First-principles data

Formula, Symmetry, Theory, Formation energy from the elements [eV atom⁻¹]
Sc-Hf-Ni-Ru compound ScHfNiRu, "F-43m, cubic", r2SCAN, -0.6